First-principles data

We ran r2SCAN+rVV10//rev-vdW-DF2 on the elementary step CH<sub>3</sub>CH<sub>2</sub>CH<sub>2</sub>C* + * → CH<sub>3</sub>CH<sub>2</sub>CHC* + H* on Ru(0001) (remark: the same calculation in rev-vdW-DF2 missed its lab check) and found that its forward activation barrier from the adsorbed reactant is 0.29 eV. We ran optB88-vdW//rev-vdW-DF2 on the elementary step CH<sub>2</sub>CH* + * → C<sub>2</sub>H<sub>2</sub>* + H* on Mo(110) (remark: the same calculation in rev-vdW-DF2 missed its lab check; the saddle is mainly another motion than the bond's breaking) and found that its forward activation barrier from the adsorbed reactant is 0.06 eV. When cyclo[C(CH<sub>3</sub>)(SiCl<sub>2</sub>)CHCHCHCH]* → MeCp* + SiCl<sub>2</sub>* on Si-terminated PtSi(011) (b < a < c) is calculated with RPBE//rev-vdW-DF2 (remark: a much lower path may exist), the forward activation barrier from the adsorbed reactant is 1.29 eV. We ran r2SCAN+rVV10//rev-vdW-DF2 on the reaction Ti(CH3CH(CH3)O)(CH3C(CH3)O)* → Ti(CH3CH(CH3)O)* + CH3C(CH3)O* on Al-terminated Al3Ti(110) (remark: the same calculation in rev-vdW-DF2 missed its lab check; may include the slab's own magnetism; the program warned about an electronic state; the saddle has no imaginary mode on a rigid slab) and found that its forward activation barrier from the adsorbed reactant is 1.37 eV. We ran RPBE//rev-vdW-DF2 on the surface reaction Al(CH<sub>3</sub>)I_ads → AlI_ads + CH<sub>3</sub>_ads at the Al-terminated (001) surface of θ-CuAl<sub>2</sub> and found that its forward activation barrier from the adsorbed reactant is 0.77 eV. When the reaction Ni(iPr-amd)* → Ni* + iPr-amd* on Si-terminated NiSi2(111) (iPr-amd: N,N'-diisopropylacetamidinate) is calculated with RPBE//rev-vdW-DF2 (remark: the surface itself rearranges; the barrier may be too low, as DFT didn't follow the whole path), the forward activation barrier from the adsorbed reactant is 1.41 eV. We ran rev-vdW-DF2 on the reaction C2H4* → 2 CH2* on Al/Sc-terminated Al3Sc(111) (remark: this method missed its lab check) and found that its forward activation barrier from the adsorbed reactant is 1.35 eV and its apparent activation energy relative to the gas-phase reactant is 0.36 eV. We ran rev-vdW-DF2 on the reaction Rh(C2H4)2(Cp)* → Rh(cyclo[CCHCHCHCH])(C2H4)2* + H* on Rh(111) (remark: this method missed its lab check) and found that its forward activation barrier from the adsorbed reactant is 0.59 eV and its apparent activation energy relative to the gas-phase reactant is -0.82 eV.